Computed values

DFT (r2SCAN) predicts that Sc2GaN3 [Immm] (+2.4% biaxial strain in the (001) plane) has a longest Ga–neighbour distance in the first coordination sphere of 2.300 Å and a relative change in the (001) interplanar spacing of -1.048 %.
hybrid DFT (HSE06) predicts that ordered Sc0.5Ga0.5N [P2/m] (biaxial ε∥ = +1.2%, (100) plane) has a longest Ga–neighbour distance in the first coordination sphere of 2.225 Å and a relative change in the (100) interplanar spacing of -0.777 %.
hybrid DFT (HSE06) gives ordered In0.25Ga0.5Al0.25As [Amm2] (-2% uniaxial deformation along [100]) a longest Ga–neighbour distance in the first coordination sphere of 2.509 Å and an avg. transverse strain εT of 0.468 %.
hybrid DFT (HSE06) predicts that monoclinic Ga2S3 [Cc] (-1% uniaxial deformation along [010]) has a longest Ga–neighbour distance in the first coordination sphere of 2.335 Å and an avg. transverse strain εT of 0.218 %.
DFT (r2SCAN) predicts that In2Ga4AlP7 [Imm2] has a longest Ga–neighbour distance in the first coordination sphere of 2.385 Å.
DFT (r2SCAN) gives ordered In0.5Ga0.5As0.5Sb0.5 [Pmm2] (-1.5% uniaxial deformation along [100]) a longest Ga–neighbour distance in the first coordination sphere of 2.644 Å and an avg. transverse strain εT of 0.373 %.
DFT (r2SCAN) predicts that ordered Ga0.75Al0.25P0.25As0.75 [Pmm2] has a longest Ga–neighbour distance in the first coordination sphere of 2.447 Å.
DFT (r2SCAN) gives InGa3AsBi3 [Amm2] (+0.5% biaxial strain in the (001) plane) a longest Ga–neighbour distance in the first coordination sphere of 2.791 Å and a relative change in the (001) interplanar spacing of -0.570 %.
r²SCAN+D3(BJ) gives InGaS3 [Cmc2_1] (biaxial ε∥ = +0.75%, (010) plane) a longest Ga–neighbour distance in the first coordination sphere of 2.328 Å and a relative change in the (010) interplanar spacing of -0.599 %.
DFT (r2SCAN) predicts that ordered Ga0.2In0.8P0.4As0.6 [Imm2] (biaxial ε∥ = +3%, (001) plane) has a longest Ga–neighbour distance in the first coordination sphere of 2.522 Å and a relative change in the (001) interplanar spacing of -3.200 %.
hybrid DFT (HSE06) predicts that ordered Ga0.25Al0.75P0.75Sb0.25 [Cm] (at 1 GPa) has a longest Ga–neighbour distance in the first coordination sphere of 2.438 Å and a volume change of -1.258 %.
r²SCAN+D3(BJ) gives InGaO3 [Cmc2_1] (-1.5% uniaxial deformation along [100]) a longest Ga–neighbour distance in the first coordination sphere of 1.972 Å and an avg. transverse strain εT of 0.718 %.
DFT (r2SCAN) predicts that InGa3As2Sb2 [Amm2] has a longest Ga–neighbour distance in the first coordination sphere of 2.643 Å.
DFT (r2SCAN) predicts that ordered Sc0.25Ga0.25Al0.5N [Cmmm] (at 16 GPa) has a longest Ga–neighbour distance in the first coordination sphere of 2.038 Å and a volume change of -5.558 %.
hybrid DFT (HSE06) gives ordered In0.4Ga0.6P0.4As0.6 [Imm2] (biaxial ε∥ = -1%, (001) plane) a longest Ga–neighbour distance in the first coordination sphere of 2.465 Å and a relative change in the (001) interplanar spacing of 0.915 %.
DFT (r2SCAN) gives monoclinic Ga2O3 (-1.6% uniaxial deformation along [100]) a longest Ga–neighbour distance in the first coordination sphere of 2.080 Å and an avg. transverse strain εT of 0.474 %.
DFT (r2SCAN) gives GaAl4N5 [Immm] a longest Ga–neighbour distance in the first coordination sphere of 2.082 Å.
DFT (r2SCAN) predicts that ordered Al0.75Ga0.25O [P1] (-2.4% uniaxial deformation along [001]) has a longest Ga–neighbour distance in the first coordination sphere of 1.942 Å and an avg. transverse strain εT of 0.796 %.
DFT (r2SCAN) predicts that GaAl2N3 [Immm] (-0.75% biaxial strain in the (010) plane) has a longest Ga–neighbour distance in the first coordination sphere of 2.073 Å and a relative change in the (010) interplanar spacing of 0.666 %.
DFT (PBEsol) gives Ga3NP2 [Imm2] a longest Ga–neighbour distance in the first coordination sphere of 2.344 Å.